Formula & Symmetry & Case & Method & Remark & Result \\
\hline
non-crystalline SiO2 with free OH at an areal density of 1.4 nm⁻² & - & etch step (*O)3Si(OH) + HF(g) + H2O(g) → (*O)2SiF(OH) + *OH + H2O(g) (HF breaking the Si-O back bond, with H2O as the proton's relay), at the Si that starts bonded to O at 1.62, O at 1.63, O at 1.65 and O at 1.66 Å, whose 1.66 Å bond breaks, 1.45 nm² cell & RPBE//r2SCAN+rVV10 & r2SCAN+rVV10 missed its lab check on barriers; one patch of a glass that a learned potential made; one site of one small amorphous model; other bonds change too; the surface is metastable, as it has a lower form & maximum energy increase from any state to any later state along the reaction path, counting desorption 1.08 eV \\
HfZrO4 & Pc, #7 & hafnium-site magnesium adjacent to a hydrogen interstitial defect (Mg_Hf–H_i), net spin 1 μB at charge +2 and 0 μB at charge +1, in a metastable form at charge +1 & DD-r2SCAN & the host also self-traps holes; such values missed their lab check & vertical photoionisation energy for hole release from charge state +2 2.40 eV \\
MgAl2O4 spinel & Fd-3m & P on Al's site & r2SCAN with HSE06 band edges & - & ZPL energy for hole capture by the 0 charge state 4.15 eV; E_rel (h⁺ capture at q = 0) 1.73 eV; mean phonon energy ħω for hole capture at q = 0 67 meV; lower limit of the Huang-Rhys parameter for hole capture at q = 0 26.0; classical hole capture barrier (q = 0) 0.85 eV; emission linewidth at room temperature for hole capture by the 0 charge state 0.86 eV \\
reaction SiH3N(CH3)2* → SiH2N(CH3)2* + H* on Si-terminated IrSi(011) (axes b < a < c) precovered with 2.5 CH2CHCH2 per nm² & - & 1.57 nm² cell & r2SCAN+rVV10//rev-vdW-DF2 & the same calculation in rev-vdW-DF2 missed its lab check on clean surfaces' barriers; the layer rearranges into a higher form than its reference, and a lower one may exist; it may split as it lands & activation energy (Ea) relative to the adsorbed reactant state 0.15 eV \\
TiI4 on the CH3CH(CH2)CH3-modified Al3Ti(110) slab (aluminum termination, initial CH3CH(CH2)CH3 surface density 3.6 per nm²) & - & 1.4 nm² cell & optB88-vdW//rev-vdW-DF2 & the same calculation in rev-vdW-DF2 missed its lab check on clean surfaces; it may split as it lands & adsorption energy ΔE_ads (exothermic negative) -1.06 eV \\
Si-substituted AlP (F-43m, Al-site dopant fraction 6.25%, dopant concentration 1.5×10²¹ cm⁻³) & - & periodic array of neutral dopants, at the undoped r2SCAN lattice, site symmetry -43m & r2SCAN & not checked against measurements & average Si nearest-neighbor distance 2.296 angstrom; magnitude of the Si off-centring from the lattice site 0.00 angstrom; mean nearest-neighbour distance at the substitution site in the pristine host 2.372 angstrom \\
diamond (C) & - & tungsten on a lattice site (W_C), net spin 0 μB at charge +2 and 1 μB at charge +1 & DD-r2SCAN & - & total mass-weighted distortion ΔQ (+2/+1) 7.16 amu^½ Å; maximum ionic displacement between the +2 and +1 charge states 0.50 angstrom \\
3C-GaP & - & gallium-site ruthenium (Ru_Ga), charge +1, no free-carrier scattering, 1e20 defects/cm³ & HSE06 (partly with r2SCAN force constants) + T-matrix and Boltzmann transport & the same calculation in r2SCAN missed its lab check on dopants that give free carriers; from a small supercell, whose images affect the defect strongly & κ_lat at room temperature with the defects modeled as pure mass disorder 81.2 W/mK \\